formula & case & theory & remark & result \\
\hline
amorphous Si3N4 surface with 4.3 NH2 nm⁻² and 4.3 NH nm⁻² & reaction N-H* + Hf(MeCp)2Me(OMe) → N-Hf(MeCp)2Me* + MeOH (Hf(MeCp)2Me(OMe) = methoxo(methyl)bis(methylcyclopentadienyl)hafnium) at a full inhibitor layer of acetic acid (bound by AcOH + NH2* → C2H3O2* + NH3; 4.3 per nm²), 1.16 nm² cell, gas at 10 Pa & transition-state theory on r2SCAN+rVV10 & not checked against measurements; a spectator ligand has slipped on or left its metal; its edge-sharing tetrahedra may be unusually reactive; one patch of a glass that a learned potential made; the slab has a lower form; with estimated vibrations & Arrhenius activation energy of the reaction from the adsorbed state (250 °C) 2.30 eV; log10 of the prefactor of the reaction from the adsorbed state in s⁻¹ (250 °C) 9.8; log10 of the rate constant of the reaction from the adsorbed state in s⁻¹ (250 °C) -12.3; log10 of the reverse rate constant in s⁻¹ (250 °C) 10.2; Arrhenius activation energy of desorption of the gaseous product (250 °C) 0.73 eV; log10 of the prefactor of desorption of the gaseous product in s⁻¹ (250 °C) 18.7 \\
amorphous Al2O3 with 7.2 OH per 100 Å² of surface & reaction CHO2* + H2 → HCOOH + H* at a full inhibitor layer of HCOOH (bound by HCOOH + OH* → CHO2* + H2O; 4.5 per nm²), 1.11 nm² cell, gas at 10 Pa & transition-state theory on rev-vdW-DF2//r2SCAN+rVV10 & r2SCAN+rVV10 missed its lab check on layers' densities and losses; one patch of a glass that a learned potential made; the slab has a lower form & Arrhenius activation energy of the reaction from the adsorbed state (250 °C) 1.44 eV; log10 of the rate constant of the reaction from the adsorbed state in s⁻¹ (250 °C) -2.9; log10 of the reverse rate constant in s⁻¹ (250 °C) 11.4; Arrhenius activation energy of desorption of the gaseous product (250 °C) 0.88 eV; log10 of the rate constant of desorption of the gaseous product in s⁻¹ (250 °C) 8.6; log10 of the reaction probability per collision (250 °C) -18.6 \\
bare (110) face of tungsten & reaction C5H7O2* + H2 → Hacac + H* at a full inhibitor layer of acetylacetone (enol) (bound by Hacac → C5H7O2* + ½ H2; 2.7 per nm²), 1.48 nm² cell, gas at 10 Pa & transition-state theory on r2SCAN+rVV10 & this method missed its lab check on layers' densities and losses & Arrhenius activation energy of the reaction from the adsorbed state (250 °C) 0.39 eV; log10 of the prefactor of the reaction from the adsorbed state in s⁻¹ (250 °C) 10.1; log10 of the rate constant of the reaction from the adsorbed state in s⁻¹ (250 °C) 6.4; log10 of the reverse rate constant in s⁻¹ (250 °C) 8.0; Arrhenius activation energy of desorption of the gaseous product (250 °C) 2.54 eV; log10 of the prefactor of desorption of the gaseous product in s⁻¹ (250 °C) 20.6 \\
bare (0001) face of ruthenium & reaction Ru(chd)(CO)3 → C9H7O3Ru* + H* (by C-H scission; Ru(chd)(CO)3 = tricarbonyl(1,3-cyclohexadiene)ruthenium) at a full inhibitor layer of butanal (bound by butanal → C4H7O* + ½ H2; 3.8 per nm²), less one molecule per cell,, 1.57 nm² cell, gas at 10 Pa & transition-state theory on optB88-vdW//r2SCAN+rVV10 & not checked against measurements; an unconfirmed saddle; the inhibitors move aside, over an unknown barrier; with estimated vibrations & Arrhenius activation energy of the reaction from the adsorbed state (250 °C) 0.87 eV; log10 of the rate constant of the reaction from the adsorbed state in s⁻¹ (250 °C) 4.7; log10 of the reverse rate constant in s⁻¹ (250 °C) -2.1; log10 of the reaction probability per collision (250 °C) -7.5 \\
amorphous HfO2 with 6.7 OH per nm² & reaction O-H* + HfCp(NMe2)3 → O-Hf(C5H5)(NMe2)2* + HNMe2 (HfCp(NMe2)3 = (cyclopentadienyl)tris(dimethylamido)hafnium) at a full inhibitor layer of ethanol (bound by EtOH + OH* → C2H5O* + H2O; 5.9 per nm²), less one molecule per cell,, 1.19 nm² cell, gas at 10 Pa & transition-state theory on ωB97M-V//r2SCAN+rVV10 & not checked against measurements; one patch of a glass that a learned potential made; with estimated vibrations & Arrhenius activation energy of the reaction from the adsorbed state (250 °C) 2.07 eV; log10 of the rate constant of the reaction from the adsorbed state in s⁻¹ (250 °C) -11.9; log10 of the reaction probability per collision (250 °C) -23.2 \\
bare (110) face of molybdenum & reaction Mo(C6H6)2 → C12H11Mo* + H* (by C-H scission) at a full inhibitor layer of butanethiol (bound by BuSH → C4H9S* + ½ H2; 5.9 per nm²), less one molecule per cell,, 1.54 nm² cell, gas at 10 Pa & transition-state theory on rev-vdW-DF2//r2SCAN+rVV10 & not checked against measurements; a spectator ligand has slipped on or left its metal; with estimated vibrations & Arrhenius activation energy of the reaction from the adsorbed state (250 °C) 3.03 eV; log10 of the rate constant of the reaction from the adsorbed state in s⁻¹ (250 °C) -17.4; log10 of the reverse rate constant in s⁻¹ (250 °C) 3.4 \\
bare (111) face of copper & reaction AlMe2(OiPr) → C5H12AlO* + H* (by C-H scission; AlMe2(OiPr) = isopropoxodimethylaluminium), 0.88 nm² cell, gas at 10 Pa & transition-state theory on rev-vdW-DF2//r2SCAN+rVV10 & this method missed its lab check on sticking probabilities & Arrhenius activation energy of the reaction from the adsorbed state (250 °C) 0.64 eV; log10 of the rate constant of the reaction from the adsorbed state in s⁻¹ (250 °C) 6.6; log10 of the reverse rate constant in s⁻¹ (250 °C) 10.5; log10 of the reaction probability per collision (250 °C) -1.3 \\
amorphous SiO2 with 4.1 OH per nm² & reaction O-H* + BuCHCH2 → O-(BuCHCH2·H)* (BuCHCH2 = 1-hexene), 1.45 nm² cell, gas at 10 Pa & transition-state theory on rev-vdW-DF2//r2SCAN+rVV10 & this method missed its lab check on sticking probabilities; a higher saddle may lie on the way; an unconfirmed saddle; an upper limit; from a constrained structure, not a true saddle; one patch of a glass that a learned potential made; the slab has a lower form & Arrhenius activation energy of the reaction from the adsorbed state (250 °C) 1.29 eV; log10 of the rate constant of the reaction from the adsorbed state in s⁻¹ (250 °C) 0.2; log10 of the reverse rate constant in s⁻¹ (250 °C) -2.3; log10 of the forward rate per site in s⁻¹, ignoring the reverse reaction (250 °C) -7.4 \\
clean (100)-oriented TiN surface & reaction MoO2Cl2 → MoO2Cl2* (between the inhibitors) at a full inhibitor layer of pivalic acid (bound by tBuCOOH → C5H9O2* + ½ H2; 3.9 per nm²), less one molecule per cell,, 1.78 nm² cell, gas at 10 Pa & transition-state theory on optB88-vdW//r2SCAN+rVV10 & not checked against measurements; from a constrained structure, not a true saddle; the adsorbed precursor is ionized, so this holds only at about one per cell; the top may be a constrained point on the way into the layer; with estimated vibrations & Arrhenius activation energy of the reaction from the adsorbed state (400 °C) 0.45 eV; log10 of the rate constant of the reaction from the adsorbed state in s⁻¹ (400 °C) 7.6 \\
AlN(0001) with three NH2 and one NH3 per four surface Al atoms & reaction N-H* + Hf(NO3)4 → N-Hf(NO3)3* + HNO3, 1.00 nm² cell, gas at 10 Pa & transition-state theory on r2SCAN+rVV10 & this method missed its lab check on sticking probabilities; a higher saddle may lie on the way; an upper limit; the adsorbed molecule has a nearly broken bond; the polar slab has an unscreened field & Arrhenius activation energy of the reaction from the adsorbed state (250 °C) 1.81 eV; log10 of the prefactor of the reaction from the adsorbed state in s⁻¹ (250 °C) 13.6; log10 of the rate constant of the reaction from the adsorbed state in s⁻¹ (250 °C) -3.9 \\
amorphous WO3 with 4.1 OH per nm² (a model of tungsten's native oxide) & reaction [C4H12NSi]H* + MoCl5 → [C4H12NSi]MoCl4* + HCl at a full inhibitor layer of bis(dimethylamino)dimethylsilane (bound by SiMe2(NMe2)2 + 2 H* → SiC4H13N* + C2H7N; 2.0 per nm²), 1.46 nm² cell, gas at 10 Pa & transition-state theory on rev-vdW-DF2//r2SCAN+rVV10 & not checked against measurements; one patch of a glass that a learned potential made; other bonds change too; the reference layer relaxed to a lower form; with estimated vibrations & Arrhenius activation energy of the reaction from the adsorbed state (400 °C) 0.21 eV; log10 of the rate constant of the reaction from the adsorbed state in s⁻¹ (400 °C) 11.1; log10 of the reaction probability per collision (400 °C) -2.0 \\